Relaxed structures from a DFT study of interstitial H near the interface of Si3N4 on Si(111)

They can include metastable forms and reference structures, such as a clean host or a free molecule. Learned potentials proposed many of the starting structures, and made any amorphous part.

A periodic cell (H26N83Si172, charge +1), relaxed in r2SCAN:
281
Lattice="11.5491 0 0 0 13.3358 0 -0.9832 0.6514 26.3475" pbc="T T T"
Si 7.432 6.51 0.449
Si 1.615 3.392 0.483
Si 11.146 6.686 0.461
Si 3.622 6.927 0.56
Si 11.227 0.309 0.723
Si 5.278 3.601 0.701
Si 1.794 10.182 0.663
Si 5.69 10.208 0.714
Si 3.494 0.187 0.768
Si 9.324 10.236 0.918
Si 9.35 3.386 0.991
Si 7.495 0.183 1.143
Si 1.648 5.694 1.16
Si 11.321 9.001 1.26
Si 7.478 8.853 1.379
Si 5.446 5.764 1.519
Si 3.69 9.098 1.457
Si 1.576 12.396 1.49
Si 5.468 12.407 1.54
Si 3.485 2.385 1.563
Si 7.263 2.478 1.595
Si 9.327 5.668 1.585
Si 11.33 2.412 1.707
Si 9.438 12.418 1.794
Si 1.672 5.702 3.637
Si 11.326 9.018 3.715
Si 7.451 8.977 3.78
Si 3.638 9.054 3.815
Si 3.553 2.391 3.905
Si 7.386 2.422 3.932
Si 9.356 5.719 3.921
Si 5.511 5.752 3.877
Si 1.631 12.397 3.861
Si 5.485 12.409 3.879
Si 11.308 2.385 4.014
Si 9.428 12.389 4.072
Si 1.691 7.907 4.531
Si 3.556 4.627 4.605
Si 11.328 4.637 4.624
Si 9.4 7.954 4.619
Si 7.422 11.241 4.579
Si 3.571 11.273 4.606
Si 1.667 1.258 4.74
Si 5.481 1.288 4.692
Si 9.331 1.304 4.728
Si 7.417 4.632 4.693
Si 5.526 7.955 4.671
Si 11.332 11.211 4.683
Si 1.69 7.912 6.929
Si 3.589 11.273 6.95
Si 7.411 11.26 6.947
Si 5.503 1.285 7.038
Si -0.238 4.62 6.984
Si 3.566 4.611 6.984
Si 7.438 4.625 7.031
Si 9.38 7.944 6.986
Si 5.514 7.952 7.024
Si -0.236 11.27 7.022
Si 1.672 1.271 7.085
Si 9.339 1.281 7.073
Si 1.687 10.145 7.717
Si 9.35 10.178 7.717
Si 1.65 3.509 7.844
Si 5.503 3.525 7.795
Si 9.376 3.513 7.792
Si -0.237 6.826 7.761
Si 3.599 6.807 7.795
Si 7.437 6.842 7.786
Si 5.496 10.181 7.789
Si -0.27 13.511 7.837
Si 3.603 13.467 7.79
Si 7.402 13.469 7.811
Si 1.684 10.177 10.041
Si 9.349 10.183 10.045
Si 9.382 3.503 10.146
Si -0.234 6.811 10.115
Si 7.418 6.829 10.136
Si 3.619 13.454 10.123
Si 1.638 3.51 10.23
Si 5.514 3.536 10.161
Si 3.621 6.78 10.166
Si 5.495 10.178 10.154
Si 7.392 13.443 10.188
Si -0.267 13.545 10.211
Si -0.255 9.073 10.718
Si 3.604 2.345 10.831
Si 3.554 9.019 10.829
Si 7.445 9.062 10.84
Si 7.437 2.367 10.85
Si 9.349 5.731 10.875
Si 1.681 12.392 10.88
Si 9.36 12.374 10.904
Si 1.683 5.744 11.016
Si -0.301 2.438 11.107
Si 5.55 5.72 11.094
Si 5.465 12.354 11.092
H 7.458 2.367 12.369
Si -0.289 9.073 13.007
Si 3.605 2.324 13.135
Si 3.47 9.023 13.141
Si 9.354 5.761 13.207
Si 7.402 9.057 13.159
Si 1.656 12.445 13.22
Si 9.336 12.376 13.24
Si 1.779 5.787 13.409
Si 5.592 5.72 13.548
Si 5.39 12.26 13.53
Si -0.35 2.571 13.55
Si 9.361 8.018 13.886
Si -0.221 11.256 13.9
Si 1.627 1.369 14.024
Si 5.433 8.078 13.998
Si 7.438 11.217 14.038
Si 3.656 4.453 14.087
Si 1.527 8.049 14.078
Si -0.245 5.024 14.222
Si 3.373 11.098 14.161
Si 5.245 1.098 14.404
Si 9.523 1.064 14.434
Si 7.625 4.694 14.444
Si 7.381 2.258 14.699
H 7.603 11.027 15.516
N 9.694 8.211 15.6
N 5.396 8.681 15.621
N 0.172 11.193 15.634
N 1.864 1.514 15.747
N 3.613 3.83 15.698
N -0.515 5.867 15.847
N 1.058 8.416 15.808
N 3.018 10.448 15.813
N 9.951 13.541 15.912
H 9.358 9.091 15.981
N 4.644 1.082 16.134
H 5.889 2.894 16.144
N 8.086 4.992 16.137
H 6.148 8.329 16.212
Si 3.287 2.218 16.343
Si -0.406 7.619 16.325
Si 1.357 10.087 16.329
H 1.481 0.796 16.368
N 6.775 2.514 16.515
H -0.404 3.105 16.551
Si 4.327 9.576 16.62
Si 9.745 5.046 16.679
Si -0.515 12.353 16.694
N 10.201 3.377 16.81
N 7.09 13.084 17.24
Si 8.844 13.3 17.215
Si 7.087 4.138 17.324
Si 3.994 4.419 17.294
Si 5.883 1.127 17.366
H 3.231 7.655 17.505
N 5.586 4.742 17.56
H 8.218 7.772 17.551
H 3.533 12.442 17.579
H 1.933 5.414 17.692
N 5.251 10.592 17.651
N 9.725 11.879 17.704
N 3.679 8.522 17.793
N 0.696 13.045 17.752
N 3.253 2.887 17.905
N 2.881 5.536 18.032
N 1.014 10.396 18.029
Si 6.638 11.53 18.01
N 10.86 8.151 18.059
H 0.355 0.554 18.204
N 9.656 5.775 18.238
Si 9.642 2.729 18.281
N 9.345 1.064 18.41
Si 9.313 7.406 18.442
N 7.865 10.372 18.525
N 3.248 12.159 18.513
N 8.121 3.573 18.619
Si 1.591 11.922 18.728
H 10.31 5.414 18.925
N 5.143 1.452 19.011
H 0.19 3.461 19.14
Si 0.107 9.335 19.051
Si 4.488 11.162 19.168
Si 9.264 11.197 19.169
Si 4.453 8.377 19.3
N -0.609 2.907 19.417
N 6.146 8.113 19.363
N 5.912 12.1 19.445
H 7.323 1.055 19.54
Si 3.755 2.569 19.468
Si 3.063 5.582 19.743
Si 7.353 9.261 19.674
Si 8.683 0.667 19.943
H 1.741 1.5 19.948
N 8.493 7.784 20.009
N 10.362 10.144 20.023
N 3.716 7.12 20.139
Si 7.785 4.167 20.179
Si 5.601 13.596 20.17
N 4.055 4.166 20.274
N 6.613 5.414 20.284
N 4.162 9.821 20.259
N 8.613 12.331 20.319
N 1.205 9.004 20.362
N 2.454 1.974 20.497
N 1.521 6.115 20.531
Si 6.842 7.015 20.471
N 1.527 11.964 20.454
Si 2.215 7.687 20.834
H 9.085 7.894 20.842
N 9.278 4.515 20.926
Si 10.383 3.162 21.004
N 9.167 1.823 21.137
N 6.762 3.234 21.23
Si 5.502 4.42 21.224
N 7.215 9.944 21.212
N 4.394 12.941 21.256
Si 1.381 10.486 21.387
N 6.58 0.656 21.568
Si 2.793 12.5 21.629
Si 7.762 11.549 21.728
N 0.343 3.913 21.774
Si 10.233 10.097 21.801
Si 0.667 5.574 21.904
Si 7.613 1.966 21.975
Si 3.793 9.644 22.035
N 6.539 7.358 22.139
Si 2.082 1.954 22.211
N 2.765 10.928 22.346
N 2.754 8.253 22.375
Si 9.427 5.039 22.516
N -0.839 6.206 22.515
Si 6.623 8.978 22.549
N 0.169 10.437 22.529
N 9.142 11.169 22.61
Si 5.504 13.135 22.573
N 9.621 8.698 22.762
N 2.439 13.671 22.765
N 5.184 4.998 22.864
N 6.552 11.896 23.014
H 2.613 5.478 23.098
N 5.1 9.553 23.067
N 0.603 1.914 23.179
N 3.339 2.694 23.24
N 8.055 5.506 23.314
N 1.695 5.884 23.28
N 9.956 3.609 23.386
Si 6.459 6.117 23.389
Si 0.107 3.522 23.481
N 7.822 1.904 23.665
Si 10.495 7.473 23.652
Si 1.992 7.543 23.774
Si 8.924 9.924 23.804
Si 3.308 1.075 24.029
Si 4.394 3.857 23.997
N 4.972 13.911 24.006
N 0.441 8.204 24.13
N 7.305 9.534 24.085
Si 5.961 10.656 24.078
Si 0.217 9.944 24.188
Si 6.365 1.532 24.559
Si 9.133 2.671 24.581
Si 0.591 1.704 24.891
N 5.614 2.994 24.858
N 10.196 10.17 24.912
Si 8.358 5.704 24.998
H 3.929 7.968 24.963
H 2.067 11.17 24.986
N 6.734 6.453 25.147
N 9.687 6.876 25.123
N 0.639 3.486 25.151
H 6.295 3.67 25.201
N 2.981 7.662 25.166
H 4.957 12.258 25.221
N 10.356 1.466 25.341
H 3.338 5.549 25.318
N 1.159 10.829 25.275
H 10.158 11.101 25.312
N 2.168 0.992 25.376
N 3.868 4.688 25.387
N 5.063 11.254 25.375
N 8.55 4.038 25.587
H 7.675 13.326 25.593
H 8.151 11.278 25.828
N 7.077 0.764 25.857

A periodic cell (H26N83Si172, charge -1), relaxed in r2SCAN:
281
Lattice="11.5491 0 0 0 13.3358 0 -0.9832 0.6514 26.3475" pbc="T T T"
Si 7.413 6.52 0.449
Si 1.606 3.399 0.493
Si 11.132 6.698 0.466
Si 3.613 6.941 0.558
Si 11.215 0.321 0.742
Si 5.265 3.611 0.712
Si 1.777 10.193 0.668
Si 5.676 10.213 0.722
Si 3.483 0.195 0.781
Si 9.31 10.247 0.927
Si 9.334 3.396 1.005
Si 1.637 5.71 1.146
Si 7.483 0.192 1.158
Si 11.307 9.01 1.275
Si 7.466 8.857 1.381
Si 5.433 5.775 1.527
Si 3.676 9.11 1.46
Si 1.565 12.405 1.504
Si 3.475 2.393 1.575
Si 7.25 2.487 1.613
Si 9.31 5.68 1.587
Si 5.457 12.414 1.551
Si 11.318 2.426 1.719
Si 9.427 12.427 1.808
Si 1.66 5.715 3.603
Si 11.316 9.031 3.721
Si 7.447 8.987 3.778
Si 3.627 9.067 3.818
Si 3.547 2.408 3.913
Si 7.378 2.434 3.949
Si 9.347 5.73 3.922
Si 5.501 5.764 3.884
Si 1.623 12.411 3.874
Si 5.477 12.42 3.888
Si 11.3 2.401 4.023
Si 9.418 12.4 4.084
Si 1.682 7.913 4.525
Si 3.535 4.652 4.585
Si 11.333 4.661 4.604
Si 9.394 7.962 4.621
Si 7.413 11.239 4.568
Si 3.565 11.283 4.614
Si 1.662 1.275 4.746
Si 5.473 1.299 4.706
Si 9.327 1.316 4.747
Si 7.412 4.646 4.705
Si 5.52 7.969 4.673
Si 11.325 11.224 4.691
Si 3.553 4.627 6.946
Si 1.689 7.923 6.924
Si 7.396 11.258 6.927
Si -0.226 4.649 6.955
Si 7.443 4.63 7.044
Si 5.508 7.959 7.027
Si 9.377 7.954 6.985
Si -0.241 11.282 7.029
Si 3.587 11.288 6.956
Si 1.669 1.283 7.089
Si 5.504 1.302 7.051
Si 9.329 1.299 7.092
Si -0.233 6.842 7.749
Si 1.687 10.155 7.711
Si 9.341 10.187 7.707
Si 1.652 3.526 7.831
Si 9.4 3.534 7.786
Si 5.485 3.553 7.768
Si 3.592 6.811 7.784
Si 7.435 6.852 7.78
Si 5.492 10.186 7.789
Si -0.273 13.523 7.828
Si 3.604 13.482 7.788
Si 7.4 13.469 7.806
Si 1.691 10.185 10.037
Si 9.349 10.191 10.036
Si 9.415 3.517 10.122
Si 5.501 3.566 10.111
Si -0.234 6.822 10.103
Si 7.419 6.833 10.132
Si 3.63 13.471 10.125
Si 1.647 3.52 10.22
Si 3.625 6.785 10.159
Si 5.497 10.194 10.157
Si 7.397 13.433 10.158
Si -0.259 13.555 10.2
Si 7.436 2.382 10.466
Si -0.251 9.082 10.709
Si 3.62 2.365 10.827
Si 3.56 9.024 10.826
Si 7.446 9.068 10.833
Si 9.355 5.739 10.87
Si 1.692 12.402 10.869
Si 9.372 12.379 10.885
Si 1.682 5.754 11.005
Si -0.28 2.44 11.107
Si 5.553 5.723 11.095
Si 5.474 12.368 11.107
H 7.49 2.19 12.392
Si -0.276 9.072 12.999
Si 3.651 2.34 13.133
Si 3.482 9.034 13.142
Si 9.35 5.772 13.198
Si 7.405 9.071 13.153
Si 1.677 12.444 13.209
Si 9.378 12.357 13.213
Si 1.779 5.792 13.4
Si -0.291 2.559 13.546
Si 5.605 5.716 13.552
Si 5.41 12.306 13.552
Si 9.365 8.025 13.872
Si -0.199 11.249 13.89
Si 1.684 1.364 14.014
Si 7.504 2.252 13.952
Si 5.442 8.078 13.996
Si 7.459 11.236 14.024
Si 3.654 4.467 14.093
Si 1.534 8.052 14.073
Si -0.25 5.022 14.21
Si 3.393 11.112 14.168
Si 9.558 1.055 14.36
Si 5.329 1.176 14.404
Si 7.634 4.647 14.402
H 7.639 11.03 15.498
N 9.682 8.215 15.593
N 5.389 8.681 15.624
N 0.156 11.209 15.635
N 1.945 1.464 15.734
N 3.55 3.866 15.704
N -0.542 5.865 15.833
N 1.043 8.421 15.804
N 3.008 10.447 15.818
H 6.961 2.203 15.876
N 9.892 13.567 15.896
H 9.368 9.11 15.96
N 4.753 1.189 16.123
N 8.079 4.851 16.1
H 6.139 8.33 16.217
Si 3.336 2.234 16.331
Si -0.422 7.612 16.315
Si 1.339 10.097 16.326
H 1.54 0.765 16.361
H -0.329 3.147 16.649
Si 4.312 9.565 16.625
Si 9.721 5.013 16.663
Si -0.561 12.379 16.68
N 7.091 2.291 16.887
N 10.256 3.381 16.858
Si 8.787 13.343 17.216
Si 7.081 3.983 17.319
Si 4.017 4.402 17.292
N 7.058 13.017 17.283
Si 5.927 1.147 17.425
H 3.223 7.631 17.512
H 8.193 7.824 17.547
N 5.611 4.676 17.553
H 3.525 12.435 17.588
H 1.962 5.401 17.688
N 5.231 10.566 17.677
N 9.691 11.897 17.691
N 0.67 13.048 17.744
N 3.667 8.502 17.796
N 3.253 2.874 17.908
N 2.904 5.523 18.045
N 1.005 10.396 18.032
Si 6.621 11.504 18.04
N 10.842 8.161 18.052
H 0.337 0.558 18.199
N 9.617 5.8 18.195
Si 9.633 2.72 18.299
N 9.378 1.045 18.445
Si 9.289 7.422 18.419
N 7.856 10.357 18.542
N 3.231 12.154 18.519
N 8.171 3.626 18.674
Si 1.568 11.93 18.722
H 10.181 5.391 18.932
Si 0.091 9.338 19.046
N 5.113 1.425 19.054
H 0.157 3.504 19.168
Si 4.462 11.146 19.176
Si 9.249 11.207 19.156
Si 4.44 8.368 19.305
N -0.603 2.896 19.444
N 6.133 8.11 19.377
Si 3.746 2.548 19.471
N 5.889 12.065 19.485
H 7.328 1.068 19.559
Si 7.347 9.252 19.689
Si 3.065 5.568 19.753
H 1.63 1.69 19.932
Si 8.69 0.667 19.955
N 8.481 7.775 20.01
N 10.35 10.152 20.021
Si 7.79 4.182 20.205
N 3.708 7.112 20.15
Si 5.578 13.572 20.193
N 4.05 4.152 20.289
N 6.601 5.413 20.307
N 4.133 9.807 20.268
N 8.596 12.327 20.325
N 1.185 8.996 20.364
N 2.424 1.966 20.505
N 1.516 6.104 20.544
Si 6.83 7.011 20.481
N 1.511 11.961 20.454
Si 2.203 7.681 20.835
H 9.083 7.88 20.835
Si 10.374 3.158 21.019
N 9.284 4.523 20.957
N 9.168 1.814 21.168
Si 5.495 4.409 21.234
N 7.201 9.937 21.226
N 6.765 3.236 21.251
N 4.375 12.94 21.288
Si 1.363 10.482 21.383
N 6.571 0.646 21.584
Si 2.77 12.502 21.636
Si 7.743 11.55 21.727
N 0.339 3.911 21.799
Si 10.215 10.103 21.797
Si 0.664 5.572 21.92
Si 7.607 1.958 21.986
Si 3.774 9.643 22.04
Si 2.06 1.95 22.218
N 6.526 7.357 22.15
N 2.743 10.925 22.349
N 2.738 8.252 22.377
Si 9.426 5.041 22.543
N -0.839 6.207 22.537
N 0.151 10.441 22.528
Si 6.605 8.975 22.558
N 9.123 11.171 22.612
Si 5.491 13.133 22.593
N 9.609 8.7 22.763
N 2.419 13.668 22.78
N 5.172 4.993 22.874
N 6.537 11.89 23.026
H 2.613 5.492 23.11
N 5.081 9.551 23.075
N 0.584 1.907 23.195
N 3.323 2.691 23.25
N 8.047 5.509 23.326
N 1.692 5.889 23.295
N 9.948 3.615 23.416
Si 6.447 6.113 23.395
Si 0.096 3.516 23.499
N 7.81 1.904 23.679
Si 10.484 7.481 23.66
Si 1.98 7.551 23.779
Si 8.907 9.924 23.804
Si 3.292 1.074 24.039
Si 4.378 3.856 24.006
N 4.958 13.912 24.024
N 0.43 8.214 24.135
N 7.29 9.531 24.092
Si 5.946 10.653 24.087
Si 0.2 9.953 24.188
Si 6.352 1.535 24.571
Si 9.118 2.673 24.599
Si 0.577 1.702 24.907
N 5.597 2.995 24.869
N 10.179 10.17 24.91
Si 8.342 5.711 25.012
H 3.918 7.996 24.958
H 2.044 11.187 24.987
N 9.668 6.888 25.127
N 0.634 3.483 25.164
H 6.275 3.673 25.216
N 6.716 6.454 25.15
N 2.975 7.68 25.165
H 4.949 12.262 25.227
H 3.329 5.554 25.323
N 1.136 10.844 25.276
H 10.136 11.093 25.327
N 2.155 0.99 25.388
N 10.341 1.469 25.356
N 3.855 4.691 25.394
N 5.047 11.256 25.38
N 8.53 4.043 25.6
H 7.669 13.337 25.611
H 8.14 11.287 25.834
N 7.063 0.77 25.871

A periodic cell (H26N83Si172, charge +1), relaxed in HSE06:
281
Lattice="11.5491 0 0 0 13.3358 0 -0.9832 0.6514 26.3475" pbc="T T T"
Si 7.436 6.504 0.449
Si 1.613 3.393 0.483
Si 11.145 6.686 0.46
Si 3.616 6.923 0.558
Si 11.227 0.312 0.717
Si 5.282 3.6 0.699
Si 1.783 10.18 0.657
Si 5.689 10.205 0.71
Si 3.491 0.188 0.765
Si 9.32 10.232 0.919
Si 9.353 3.385 0.984
Si 7.491 0.184 1.142
Si 1.644 5.692 1.167
Si 11.315 8.998 1.259
Si 7.475 8.846 1.379
Si 5.445 5.763 1.516
Si 3.685 9.098 1.45
Si 1.573 12.396 1.484
Si 5.466 12.404 1.539
Si 3.484 2.385 1.558
Si 7.265 2.478 1.592
Si 9.329 5.664 1.583
Si 11.331 2.41 1.704
Si 9.436 12.419 1.787
Si 1.667 5.702 3.639
Si 11.321 9.017 3.712
Si 7.446 8.975 3.779
Si 3.632 9.055 3.81
Si 3.548 2.393 3.901
Si 7.383 2.423 3.93
Si 9.353 5.718 3.92
Si 5.506 5.753 3.875
Si 1.626 12.399 3.856
Si 5.479 12.408 3.877
Si 11.304 2.385 4.011
Si 9.425 12.389 4.066
Si 1.687 7.908 4.53
Si 3.552 4.628 4.604
Si 11.324 4.637 4.624
Si 9.396 7.953 4.617
Si 7.419 11.241 4.573
Si 3.565 11.273 4.603
Si 1.664 1.259 4.737
Si 5.477 1.289 4.688
Si 9.328 1.305 4.725
Si 7.413 4.632 4.691
Si 5.52 7.956 4.669
Si 11.328 11.211 4.679
Si 1.684 7.913 6.928
Si 3.582 11.274 6.947
Si 7.405 11.26 6.94
Si 5.497 1.287 7.034
Si -0.243 4.621 6.983
Si 3.559 4.612 6.982
Si 7.432 4.625 7.03
Si 9.375 7.945 6.984
Si 5.506 7.953 7.022
Si -0.242 11.272 7.019
Si 1.666 1.273 7.082
Si 9.333 1.282 7.069
Si 1.68 10.146 7.716
Si 9.344 10.18 7.714
Si 1.644 3.509 7.846
Si 5.496 3.526 7.793
Si 9.371 3.514 7.79
Si -0.243 6.826 7.76
Si 3.592 6.808 7.793
Si 7.43 6.843 7.783
Si 5.489 10.183 7.787
Si -0.276 13.513 7.835
Si 3.597 13.47 7.787
Si 7.396 13.468 7.806
Si 1.675 10.18 10.04
Si 9.341 10.187 10.043
Si 9.375 3.504 10.144
Si -0.242 6.813 10.115
Si 7.41 6.831 10.132
Si 3.609 13.458 10.12
Si 1.631 3.511 10.232
Si 5.506 3.538 10.158
Si 3.612 6.781 10.165
Si 5.485 10.18 10.151
Si 7.383 13.444 10.182
Si -0.274 13.549 10.209
Si -0.265 9.075 10.717
Si 3.598 2.348 10.835
Si 7.429 2.368 10.842
Si 3.544 9.02 10.827
Si 7.436 9.064 10.836
Si 9.34 5.732 10.873
Si 1.673 12.395 10.88
Si 9.353 12.378 10.902
Si 1.674 5.745 11.018
Si -0.309 2.439 11.111
Si 5.542 5.722 11.092
Si 5.455 12.358 11.086
H 7.449 2.367 12.359
Si -0.302 9.076 13.006
Si 3.6 2.332 13.142
Si 3.456 9.025 13.139
Si 9.342 5.761 13.205
Si 7.392 9.061 13.155
Si 9.327 12.38 13.239
Si 1.646 12.45 13.22
Si 1.767 5.789 13.411
Si 5.584 5.726 13.544
Si 5.374 12.267 13.521
Si -0.356 2.573 13.559
Si 9.351 8.018 13.884
Si -0.232 11.26 13.901
Si 1.626 1.375 14.03
Si 5.422 8.086 13.995
Si 7.424 11.225 14.025
Si 3.65 4.46 14.092
Si 1.512 8.052 14.077
Si -0.259 5.026 14.225
Si 3.36 11.098 14.158
Si 5.239 1.105 14.41
Si 9.515 1.062 14.441
Si 7.614 4.688 14.442
Si 7.373 2.257 14.712
H 7.583 11.042 15.503
N 9.679 8.208 15.597
N 5.388 8.695 15.615
N 0.162 11.195 15.632
N 1.872 1.516 15.749
N 3.617 3.836 15.701
N -0.53 5.869 15.844
N 1.042 8.419 15.802
N 3.008 10.447 15.808
N 9.935 13.533 15.916
H 9.35 9.09 15.973
N 4.647 1.088 16.136
N 8.08 4.981 16.129
H 5.885 2.892 16.155
H 6.144 8.352 16.2
Si 3.293 2.225 16.341
Si -0.421 7.62 16.32
Si 1.346 10.088 16.323
H 1.481 0.809 16.375
N 6.774 2.51 16.516
H -0.402 3.125 16.569
Si 4.319 9.583 16.619
Si 9.731 5.049 16.681
Si -0.526 12.348 16.698
N 10.204 3.387 16.828
Si 8.836 13.3 17.225
Si 7.089 4.134 17.323
Si 4 4.419 17.3
N 7.082 13.086 17.25
Si 5.881 1.13 17.371
H 3.235 7.655 17.509
H 8.206 7.812 17.546
N 5.591 4.734 17.562
H 3.524 12.437 17.581
H 1.945 5.423 17.695
N 5.243 10.594 17.657
N 9.715 11.881 17.711
N 3.678 8.525 17.79
N 0.686 13.043 17.75
N 3.261 2.892 17.905
N 2.891 5.539 18.037
N 1.001 10.398 18.023
Si 6.629 11.534 18.018
N 10.85 8.156 18.053
H 0.336 0.542 18.212
N 9.626 5.792 18.229
Si 9.639 2.731 18.294
N 9.338 1.066 18.416
Si 9.299 7.425 18.431
N 7.855 10.378 18.527
N 3.238 12.153 18.512
N 8.122 3.578 18.62
Si 1.581 11.919 18.725
H 10.232 5.409 18.944
N 5.14 1.455 19.013
Si 0.097 9.339 19.047
H 0.17 3.473 19.157
Si 4.477 11.163 19.171
Si 9.251 11.2 19.175
Si 4.447 8.387 19.3
N -0.617 2.903 19.432
N 6.138 8.116 19.369
N 5.901 12.101 19.449
H 7.31 1.071 19.536
Si 3.762 2.58 19.47
Si 3.067 5.59 19.747
Si 7.345 9.263 19.673
Si 8.666 0.672 19.946
H 1.731 1.554 19.948
N 8.482 7.793 20.004
N 10.352 10.144 20.021
N 3.708 7.133 20.139
Si 7.784 4.167 20.181
Si 5.591 13.597 20.17
N 4.061 4.176 20.274
N 6.618 5.418 20.292
N 4.149 9.824 20.26
N 8.599 12.334 20.322
N 1.196 9.007 20.355
N 2.461 1.991 20.501
N 1.526 6.117 20.537
Si 6.839 7.021 20.475
N 1.52 11.963 20.452
Si 2.209 7.694 20.834
H 9.074 7.907 20.833
N 9.277 4.519 20.926
Si 10.373 3.161 21.018
N 9.156 1.826 21.138
N 6.759 3.237 21.229
Si 5.506 4.427 21.228
N 7.208 9.944 21.209
N 4.387 12.943 21.255
Si 1.372 10.484 21.382
N 6.574 0.659 21.564
Si 2.784 12.505 21.624
Si 7.752 11.546 21.725
N 0.336 3.919 21.777
Si 10.224 10.094 21.798
Si 0.665 5.578 21.905
Si 7.606 1.969 21.976
Si 3.781 9.65 22.031
N 6.538 7.359 22.143
Si 2.088 1.966 22.214
N 2.754 10.933 22.34
N 2.735 8.265 22.375
Si 9.429 5.04 22.516
N -0.84 6.206 22.52
Si 6.613 8.981 22.543
N 0.159 10.434 22.526
N 9.133 11.165 22.605
Si 5.497 13.138 22.569
N 9.615 8.697 22.758
N 2.441 13.681 22.761
N 5.194 4.995 22.87
N 6.543 11.896 23.005
H 2.604 5.482 23.108
N 5.091 9.557 23.058
N 0.611 1.926 23.18
N 3.342 2.699 23.249
N 8.063 5.511 23.317
N 1.688 5.888 23.279
N 9.952 3.598 23.371
Si 6.467 6.116 23.391
Si 0.103 3.527 23.48
N 7.816 1.905 23.666
Si 10.486 7.474 23.654
Si 1.977 7.545 23.773
Si 8.912 9.921 23.795
Si 3.307 1.081 24.028
Si 4.403 3.857 24.004
N 4.97 13.911 24.005
N 0.429 8.205 24.129
N 7.294 9.537 24.075
Si 5.954 10.658 24.069
Si 0.195 9.94 24.184
Si 6.363 1.528 24.56
Si 9.134 2.669 24.578
Si 0.594 1.717 24.892
N 5.61 2.987 24.872
N 10.177 10.158 24.912
Si 8.363 5.704 25
H 3.901 7.993 24.96
H 2.03 11.185 24.972
N 0.63 3.495 25.15
N 6.743 6.453 25.148
N 9.687 6.875 25.127
H 6.291 3.659 25.218
N 2.968 7.654 25.165
H 4.956 12.254 25.218
N 10.36 1.473 25.339
H 3.386 5.575 25.317
N 1.135 10.825 25.272
H 10.139 11.082 25.322
N 2.166 0.998 25.376
N 3.884 4.697 25.389
N 5.066 11.252 25.375
N 8.557 4.037 25.582
H 7.665 13.319 25.6
H 8.147 11.268 25.828
N 7.073 0.761 25.858
